crystal; symmetry; system; method; workfunction [eV]
vacancy-ordered double perovskite Rb₂WCl₆(111) slab; Fm3̄m, cubic; 17.0 Å slab; PBE; 3.7
MnP-type palladium monogermanide(001) slab; Pnma, orthorhombic; 9.5 Å slab; rev-vdW-DF2; 4.7
Al1 Zr3(111) slab; Pm3̄m, cubic; 10.1 Å slab; PBE; 4.1
NbMo; Cmmm; (100) surface, 8.1 Å film; WC; 3.8
Co2 Ni1 Si6(101̄0) slab; P3̄m1, trigonal; 9.8 Å slab; PBE; 4.9
hexagonal GeSb2Te4; R-3m; (10-11) surface, 11.2 Å film; PBE; 4.8
D023-ZrGa₃(100) slab; -; 10.0 Å slab; r2SCAN; 4.1
Mo1 S4 Ta1; Pm, monoclinic; 2D form, 1 monolayer; PBE+D3(BJ); 6.0